compound, case, method, remark, result
InGaZnO4 (amorphous), "In atom (bonded to 7 O; 2.75 Å from the defect) at interstitial H (charge +1; as a hydroxyl; nearest metals Zn at 2.2 Å, Zn at 2.4 Å, Zn at 2.7 Å, In at 2.7 Å and In at 2.9 Å)", DFT-r2SCAN, "such values missed their lab check, which had only other elements; a learned potential made the glass", indium-115 quadrupolar coupling C_Q -228 MHz; η (EFG) 0.77
a-InZnO (In:Zn = 1:2), "In atom (bonded to 6 O at 2.10 to 2.26 Å), melt-quench model no. 1, without defects", DFT-r2SCAN, "such values missed their lab check, which had only other elements; a learned potential made the glass", indium-115 quadrupolar coupling C_Q -151 MHz; η (EFG) 0.69
"amorphous mixed oxide of indium, gallium and zinc in the atomic proportions 4:2:3", "In atom (bonded to 6 O; 2.65 Å from the defect) at interstitial H (charge -1; as a hydroxyl; nearest metals In at 2.3 Å, In at 2.5 Å, Zn at 2.5 Å, In at 2.6 Å and In at 2.8 Å)", HSE06 on r²SCAN geometries, "such values missed their lab check, which had only other elements; a learned potential made the glass; metals trap two of the electrons, and in HSE06 such forms are almost never as stable as charge +1", indium-115 quadrupolar coupling C_Q -173 MHz
"amorphous mixed oxide of indium, gallium and zinc in the atomic proportions 10:1:1", "In atom (bonded to 5 O; 3.60 Å from the defect) at an O vacancy (charge 0; the missing O was bonded to 3 In; nearest metals In at 1.4 Å, In at 2.1 Å, In at 2.2 Å, In at 3.2 Å and In at 3.6 Å)", DFT-r2SCAN, "such values missed their lab check, which had only other elements; a learned potential made the glass", indium-115 quadrupolar coupling C_Q -256 MHz; η (EFG) 0.81
"amorphous mixed oxide of indium, gallium and zinc in the atomic proportions 4:1:1", "In atom (bonded to 5 O; 2.98 Å from the defect) at interstitial H (charge +1; as a hydroxyl; nearest metals In at 2.7 Å, Ga at 2.7 Å, In at 2.7 Å, In at 2.8 Å and In at 2.9 Å)", LAK on r²SCAN geometries, "such values missed their lab check, which had only other elements; a learned potential made the glass", indium-115 quadrupolar coupling C_Q -286 MHz
"amorphous mixed oxide of indium, gallium and zinc in the atomic proportions 1:3:2", "In atom (bonded to 5 O; to 6 O without the defect; 2.76 Å from the defect) at an O vacancy holding one H (charge +1; as H on metal; the missing O was bonded to 1 In, 1 Ga and 2 Zn; nearest metals Ga at 1.7 Å, Zn at 2.1 Å, Zn at 2.3 Å, In at 2.8 Å and Ga at 3.5 Å)", DFT-r2SCAN, "such values missed their lab check, which had only other elements; a learned potential made the glass", indium-115 quadrupolar coupling C_Q 353 MHz; η (EFG) 0.44
"amorphous mixed oxide of indium, gallium and zinc in the atomic proportions 5:1:3", "In atom (bonded to 5 O; to 6 O without the defect; 2.62 Å from the defect) at interstitial H (charge -1; as a hydroxyl; nearest metals Zn at 2.4 Å, In at 2.5 Å, In at 2.6 Å, In at 2.9 Å and In at 3.1 Å)", DFT-r2SCAN, "such values missed their lab check, which had only other elements; a learned potential made the glass; it may ionize in a larger cell; metals trap two of the electrons, and in HSE06 such forms are almost never as stable as charge +1; includes a lasting rearrangement of the glass", indium-115 quadrupolar coupling C_Q 139 MHz; η (EFG) 0.73
amorphous In-Ga-Zn oxide (In:Ga:Zn = 2:2:1), "In atom (bonded to 7 O; to 6 O without the defect; 2.81 Å from the defect) at interstitial H (charge -1; as a hydroxyl; nearest metals Zn at 2.4 Å, In at 2.7 Å, In at 2.8 Å, Ga at 2.9 Å and In at 3.1 Å)", HSE06 on r²SCAN geometries, "such values missed their lab check, which had only other elements; a learned potential made the glass; metals trap two of the electrons, and in HSE06 such forms are almost never as stable as charge +1", indium-115 quadrupolar coupling C_Q 166 MHz